AgHg2AlS4 (space group I-4, No. 82); r2SCAN's bands fitted to HSE06's (with spin-orbit coupling); electronic band gap used (HSE06 hybrid functional, spin-orbit effects included): 1.50 eV
BaIn2Te2S2 (space group Cccm, No. 66); r2SCAN's bands fitted to HSE06's (with spin-orbit coupling); electronic band gap used (HSE06 hybrid functional, spin-orbit effects included): 2.44 eV
Mg2SeS (space group P-4m2, No. 115); r2SCAN's bands fitted to HSE06's (with spin-orbit coupling); electronic band gap used (HSE06 hybrid functional, spin-orbit effects included): 3.72 eV
CuIn5Se4S4 (space group C2, No. 5), temperature: 600, bands: hse06, carriers: electrons, doping: 19; r2SCAN's bands fitted to HSE06's (with spin-orbit coupling); electronic band gap used (HSE06 hybrid functional, spin-orbit effects included): 1.52 eV
Ag2SiTe2Se (space group Cmc21, No. 36), temperature: 300, bands: hse06, carriers: holes, doping: 19; r2SCAN's bands fitted to HSE06's (with spin-orbit coupling); electronic band gap used (HSE06 hybrid functional, spin-orbit effects included): 1.03 eV
NaCl-type magnesium selenide; r2SCAN's bands fitted to HSE06's (with spin-orbit coupling); electronic band gap used (HSE06 hybrid functional, spin-orbit effects included): 2.52 eV
Ga4GeSb2Te (space group I-4, No. 82), temperature: 600, bands: hse06, carriers: holes, doping: 19; r2SCAN's bands fitted to HSE06's (with spin-orbit coupling); electronic band gap used (HSE06 hybrid functional, spin-orbit effects included): 0.85 eV
GaAl3As4 (space group P-43m); r2SCAN's bands fitted to HSE06's (with spin-orbit coupling); electronic band gap used (HSE06 hybrid functional, spin-orbit effects included): 1.79 eV
K2Sb4S7 (space group C2/c, No. 15); r2SCAN's bands fitted to HSE06's (with spin-orbit coupling); electronic band gap used (HSE06 hybrid functional, spin-orbit effects included): 2.06 eV
zircon-type ScVO4 (space group I41/amd); r2SCAN's bands fitted to HSE06's (with spin-orbit coupling); electronic band gap used (HSE06 hybrid functional, spin-orbit effects included): 4.16 eV
CaCd2Te3 (space group Cc, No. 9); r2SCAN's bands fitted to HSE06's (with spin-orbit coupling); electronic band gap used (HSE06 hybrid functional, spin-orbit effects included): 2.06 eV
Sb2TeSe2 (space group C2/m, No. 12); r2SCAN's bands fitted to HSE06's (with spin-orbit coupling); electronic band gap used (HSE06 hybrid functional, spin-orbit effects included): 0.56 eV
rhombohedral aluminum carbide; r2SCAN's bands fitted to HSE06's (with spin-orbit coupling); electronic band gap used (HSE06 hybrid functional, spin-orbit effects included): 2.15 eV
AgCuCdSiS4 (space group I-4); r2SCAN's bands fitted to HSE06's (with spin-orbit coupling); electronic band gap used (HSE06 hybrid functional, spin-orbit effects included): 2.11 eV
Li2PdO2 (space group Immm, No. 71); r2SCAN's bands fitted to HSE06's (with spin-orbit coupling); electronic band gap used (HSE06 hybrid functional, spin-orbit effects included): 3.29 eV
HgCd4Se5 (space group R3m, No. 160); r2SCAN's bands fitted to HSE06's (with spin-orbit coupling); electronic band gap used (HSE06 hybrid functional, spin-orbit effects included): 0.86 eV
Ag2CdSiTe4 (space group I-4, No. 82); r2SCAN's bands fitted to HSE06's (with spin-orbit coupling); electronic band gap used (HSE06 hybrid functional, spin-orbit effects included): 1.26 eV
NaTlTe (space group P4/nmm, No. 129); r2SCAN's bands fitted to HSE06's (with spin-orbit coupling); electronic band gap used (HSE06 hybrid functional, spin-orbit effects included): 1.34 eV
Ga4SnSb2Te (space group I-42m, No. 121); r2SCAN's bands fitted to HSE06's (with spin-orbit coupling); electronic band gap used (HSE06 hybrid functional, spin-orbit effects included): 0.52 eV
BaMg2S3 (space group Immm, No. 71); r2SCAN's bands fitted to HSE06's (with spin-orbit coupling); electronic band gap used (HSE06 hybrid functional, spin-orbit effects included): 2.92 eV
Mg4TeSe3 (space group R3m, No. 160); r2SCAN's bands fitted to HSE06's (with spin-orbit coupling); electronic band gap used (HSE06 hybrid functional, spin-orbit effects included): 2.17 eV
LaIrO3 (space group Pnma, No. 62); r2SCAN's bands fitted to HSE06's (with spin-orbit coupling); electronic band gap used (HSE06 hybrid functional, spin-orbit effects included): 2.16 eV
Cd2ZnTe2Se (space group Cmc21, No. 36); r2SCAN's bands fitted to HSE06's (with spin-orbit coupling); electronic band gap used (HSE06 hybrid functional, spin-orbit effects included): 1.52 eV
LuAl3C3 (space group P63/mmc, No. 194); r2SCAN's bands fitted to HSE06's (with spin-orbit coupling); electronic band gap used (HSE06 hybrid functional, spin-orbit effects included): 0.69 eV
AgCuZnSiTe4 (space group I-4, No. 82); r2SCAN's bands fitted to HSE06's (with spin-orbit coupling); electronic band gap used (HSE06 hybrid functional, spin-orbit effects included): 0.93 eV
SrBi2Te4 (space group R-3m, No. 166); r2SCAN's bands fitted to HSE06's (with spin-orbit coupling); electronic band gap used (HSE06 hybrid functional, spin-orbit effects included): 0.33 eV
chalcopyrite AgAlS2 (space group I-42d), temperature: 600, bands: hse06, carriers: holes, doping: 19; r2SCAN's bands fitted to HSE06's (with spin-orbit coupling); electronic band gap used (HSE06 hybrid functional, spin-orbit effects included): 3.13 eV
SbSiTe3 (space group R-3, No. 148); r2SCAN's bands fitted to HSE06's (with spin-orbit coupling); electronic band gap used (HSE06 hybrid functional, spin-orbit effects included): 0.66 eV
chalcopyrite-type zinc tin phosphide; r2SCAN's bands fitted to HSE06's (with spin-orbit coupling); electronic band gap used (HSE06 hybrid functional, spin-orbit effects included): 1.88 eV
PbCu2O2 (space group C2/c, No. 15); r2SCAN's bands fitted to HSE06's (with spin-orbit coupling); electronic band gap used (HSE06 hybrid functional, spin-orbit effects included): 1.72 eV
sodium sulfite (Na2SO3) (space group P-3, No. 147); r2SCAN's bands fitted to HSE06's (with spin-orbit coupling); electronic band gap used (HSE06 hybrid functional, spin-orbit effects included): 6.44 eV
Sc2TeS2 (space group Immm, No. 71); r2SCAN's bands fitted to HSE06's (with spin-orbit coupling); electronic band gap used (HSE06 hybrid functional, spin-orbit effects included): 1.43 eV